When a short-circuited TaC(111)/AlN(0001)/TaC(111) capacitor with a wurtzite film and Ta-terminated electrodes (8-cation-layer monodomain film, abrupt interfaces, NaCl-type TaC strained to match) is calculated with PBEsol on r2SCAN+rVV10 geometries (remark: the same calculation in HSE06 missed its lab check), the n-type Schottky barrier with polarisation pointing away from the interface is 2.24 eV, the E$_C$ − E$_F$ at the interface that the polarisation points towards is 1.45 eV, the p-type Schottky barrier with polarisation pointing away from the interface is 1.96 eV and the p-type Schottky barrier with polarisation pointing towards the interface is 2.75 eV.
When a short-circuited capacitor of tetragonal P4mm BaTiO$_3$(001) with Ir-terminated IrAl(001) electrodes (16 cation planes thick, ending in TiO2 below and BaO above, CsCl-type IrAl strained to fit the film, abrupt single-domain model, polarized toward the top interface) is calculated with TASK on r2SCAN+rVV10 geometries (remark: the same calculation in HSE06 missed its lab check; the electrode is strained by up to 6.2%), the n-type Schottky barrier with polarisation pointing away from the interface is 0.51 eV, the E$_C$ − E$_F$ at the interface that the polarisation points towards is 0.86 eV, the p-type Schottky barrier with polarisation pointing away from the interface is 2.12 eV and the p-type Schottky barrier with polarisation pointing towards the interface is 1.76 eV.
We ran TASK on r2SCAN+rVV10 geometries on ferroelectric t-BaTiO$_3$(001) (P4mm) between (001)-oriented platinum plates with no voltage across them (25 cation planes thick, ending in TiO2, fcc Pt strained to fit the film, abrupt single-domain model) (remark: the same calculation in HSE06 missed its lab check; carriers spilled into the film in r2SCAN+rVV10, so barriers and fields reflect a pinned band edge, not the interface) and found that its n-type Schottky barrier with polarisation pointing away from the interface is 0.49 eV, its E$_C$ − E$_F$ at the interface that the polarisation points towards is -0.25 eV, its p-type Schottky barrier with polarisation pointing away from the interface is 2.12 eV and its p-type Schottky barrier with polarisation pointing towards the interface is 2.86 eV.
We ran RPBE on r2SCAN+rVV10 geometries on a short-circuited VN(111)/AlN(0001)/VN(111) capacitor with a wurtzite film and N-terminated electrodes (8-cation-layer monodomain film, abrupt interfaces, NaCl-type VN strained to match) (remark: the same calculation in HSE06 missed its lab check; the electrode is strained by up to 5.6%; an electrode reconstructed) and found that its n-type Schottky barrier with polarisation pointing away from the interface is 3.11 eV, its E$_C$ − E$_F$ at the interface that the polarisation points towards is 3.59 eV, its p-type Schottky barrier with polarisation pointing away from the interface is 1.24 eV and its p-type Schottky barrier with polarisation pointing towards the interface is 0.76 eV.
We ran spin-polarized r2SCAN+rVV10 on geometries relaxed without spin on a shorted SrRuO$_3$(001)/BaTiO$_3$(001)/SrRuO$_3$(001) MFM stack (tetragonal P4mm ferroelectric, SrO electrode termination) (film: 17 cation layers, termination: TiO$_2$, biaxial strain: -1%, electrodes: SrRuO$_3$ (cubic perovskite) strained to the film, model: abrupt single-domain) (remark: the same calculation in HSE06 missed its lab check; sensitive to spin; a band edge is near the Fermi level in r2SCAN+rVV10, so carriers may spill into the film) and found that its n-type Schottky barrier with polarisation pointing away from the interface is 1.10 eV, its E$_C$ − E$_F$ at the interface that the polarisation points towards is 0.17 eV, its p-type Schottky barrier with polarisation pointing away from the interface is 1.13 eV and its p-type Schottky barrier with polarisation pointing towards the interface is 2.07 eV.
When a zero-bias junction of FE HfO$_2$(001) (Pca2_1) with N-terminated ZrN(111) on both sides (abrupt monodomain MFM stack, ferroelectric of 8 cation layers, rs-ZrN strained to its lattice, P with respect to cubic fluorite) is calculated with PBEsol on r2SCAN+rVV10 geometries (remark: the same calculation in HSE06 missed its lab check; the electrode is strained by up to 6.9%; an electrode reconstructed), the n-type Schottky barrier with polarisation pointing away from the interface is 2.34 eV, the E$_C$ − E$_F$ at the interface that the polarisation points towards is 3.46 eV, the p-type Schottky barrier with polarisation pointing away from the interface is 2.12 eV and the p-type Schottky barrier with polarisation pointing towards the interface is 1.00 eV.
We ran TASK on r2SCAN+rVV10 geometries on a shorted capacitor of wurtzite Al0.67Sc0.33N (0001) between Ti-ended TiN(111) electrodes (8 cation planes thick, ordered alloy with zigzag chains of the rarer cation, at -2% biaxial strain, rock-salt TiN strained to fit the film, abrupt single-domain model) (remark: the same calculation in HSE06 missed its lab check; the electrode is strained by up to 7.5%) and found that its n-type Schottky barrier with polarisation pointing away from the interface is 1.20 eV, its E$_C$ − E$_F$ at the interface that the polarisation points towards is 2.48 eV, its p-type Schottky barrier with polarisation pointing away from the interface is 3.13 eV and its p-type Schottky barrier with polarisation pointing towards the interface is 1.85 eV.
We ran r2SCAN+rVV10 on a shorted capacitor of wurtzite Al0.67Sc0.33N (0001) on Ti-ended TiN(111) and under Al(111) (8 cation planes thick, ordered alloy with zigzag chains of the rarer cation, rock-salt TiN and fcc Al strained to fit the film, abrupt single-domain model, polarized toward the top interface) (remark: the same calculation in HSE06 missed its lab check; the bottom electrode is strained by up to 5.6%) and found that its n-type Schottky barrier with polarisation pointing away from the interface is 0.62 eV, its E$_C$ − E$_F$ at the interface that the polarisation points towards is 1.10 eV, its p-type Schottky barrier with polarisation pointing away from the interface is 2.69 eV and its p-type Schottky barrier with polarisation pointing towards the interface is 2.21 eV.